Computed values

Crystal  Space group  System  Theory  Remark  Result
TiCuSr3O6  C2/c  -  HSE06  -  net magnetization 0.09 μ_B/atom
HfO2  Pbcn  -0.75% uniaxial strain along [001]  MS-PBEl  doubtful  reciprocal of the direction-averaged inverse hole effective mass 3.055 m_0
La2NAs  P4/mmm  -  HSE06  doubtful: the gap is so narrow that the bands may be crossed or inverted  calculated minimum direct band gap 0.123 eV
ReSnS4  P2/m  at the lattice parameters of SnReSe4  rev-vdW-DF2  -  net magnetization 0.15 μ_B/atom
Zn3BeS4  P-43m  -  PBEsol  -  compression modulus 83 GPa
orthorhombic antiperovskite Sr3SiO  -  -  PBEsol  doubtful: the gap is so narrow that the bands may be inverted  reciprocal of the direction-averaged inverse hole effective mass 0.143 m_0
InLiLaCa  P-43m  -  OFR2  doubtful: it includes the strain energy of another functional's geometry  energy difference ΔE with respect to the F-43m ordered configuration 30.57 meV per atom
Nb2Hf2B3  C2/m  (001) in-plane biaxial strain of +1%  PET-OMAD-S (machine-learned potential)  -  ΔE vs. the undeformed cell 3.114 meV per atom; average in-plane stress (σ_xx + σ_yy)/2 (tensile > 0) 3.282 GPa
ordered Hf0.5Zr0.5O2  P-4m2  biaxially strained by +2.4% in the (001) plane, cell otherwise fixed  PBEsol  without LO-TO splitting  highest-frequency Γ mode without LO–TO splitting 625 cm-1
CrRu3  Imm2  -  mBEEF  -  calculated band gap E_g 0.00 eV
C4H4O2  P21  -  HSE06+D3  -  calculated band gap E_g 5.04 eV
Mn4TiSc  P4/mmm  -  RPA@PBEsol  doubtful: it includes the strain energy of another functional's geometry  formation energy -0.04 eV/atom
Al4Ni2PtW  R3m  -  EAM (force field)  -  C11 74.09 GPa; C12 104.5 GPa; C13 44.49 GPa; C33 147.3 GPa; C44 -11.42 GPa
Sn2LaKO6  P4/mmm  uniaxially strained by +1.2% along [100]  PBEsol+D3(BJ)  -  calculated minimum direct band gap 1.988 eV
Bi2S2Se  R3m  -  r2SCAN+D3(BJ)  -  reciprocal of the direction-averaged inverse hole effective mass 0.476 m_0; isotropic shear modulus μ (Hill approximation) 21.57 GPa; aggregate Young's modulus Y (VRH) 53.75 GPa; C11 93.67 GPa; C12 26.54 GPa
PbMo3Nb3Ge  R3  uniaxially strained by +3% along [0001]  PET-OMat-S (machine-learned potential)  -  ΔE vs. the undeformed cell 8.302 meV per atom; applied uniaxial stress (σ > 0 for tension) 5.218 GPa
Co6BSn2  P-62m  at the lattice parameters of Co6BGe2  MVS  -  D(E) averaged from about 0.2 eV below to about 0.2 eV above E_F 0.950 states/eV per atom; spin polarization near the Fermi level -73.69 %; largest single-site spin moment (m_max) 1.286 μ_B
ordered Al0.5Ga0.5Te  P4/nmm  -  r2SCAN+D3(BJ)  doubtful: the k-mesh, or the interpolation on it, may be too coarse  D(E) averaged from about 0.2 eV below to about 0.2 eV above E_F 0.408 states/eV per atom
Co2Ge  Pnma  +1.6% uniaxial strain along [010]  PET-OMat-S (machine-learned potential)  -  V/N 11.6 Å^3/atom
TlLaTe2  R-3m  -  optB88-vdW  -  C13 22.48 GPa; C33 45.36 GPa; C44 24.06 GPa; isotropic Poisson ratio (VRH) 0.262; longitudinal sound speed in the polycrystalline material 2.894 km s⁻¹; transverse sound velocity v_t of the polycrystalline aggregate 1.644 km s⁻¹
SiS  Cmc21  +0.75% uniaxial strain along [100]  HSE06+D3(BJ)  doubtful: the cells may differ in a second way, such as a distortion that only some of them made, so their differences needn't come from the stated change  calculated band gap E_g 0.64 eV
ordered C2Te0.5S2.5  Pc  at 2 gigapascals  r2SCAN+D3(BJ)  -  calculated band gap E_g 0.83 eV
Na4Li4HfZrO8  P-1  -  HLE16  -  calculated band gap E_g 4.06 eV
Cd3Be2Se2Te3  R3m  -  SCAN  -  reciprocal of the direction-averaged inverse hole effective mass 0.287 m_0
ordered Si0.5Sn0.5  F-43m  (111) in-plane biaxial strain of -0.75%  r2SCAN  -  reciprocal of the direction-averaged inverse hole effective mass 0.119 m_0; ΔE vs. the undeformed cell 1.463 meV per atom; average in-plane stress (σ_xx + σ_yy)/2 (tensile > 0) -1.159 GPa
K2BiLuF8  P4/mmm  -  BEEF-vdW  doubtful: it includes the strain energy of another functional's geometry  formation energy -3.20 eV/atom
C8H6S2  P21/c  -  r2SCAN+D3(BJ)-ATM  -  formation energy 0.00 eV/atom
La2Zn5Al3  P-4m2  -  r2SCAN+SOC  doubtful  D(E) averaged from about 0.2 eV below to about 0.2 eV above E_F 0.366 states/eV per atom
In2GaAl2As5  I-4m2  on the lattice of In2GaAl2Sb5  r2SCAN  -  compression modulus 17 GPa
Nb3ScYC4  Cm  biaxially strained by +2.4% in the (001) plane, cell otherwise fixed  HSE06  -  calculated band gap E_g 0.00 eV
Hf6CN2  P-31m  -  WC  -  calculated band gap E_g 0.00 eV
Ni2RhIrMo4  P4/mmm  -  PET-OMat-S (machine-learned potential)  without LO-TO splitting  highest-frequency Γ mode without LO–TO splitting 228 cm-1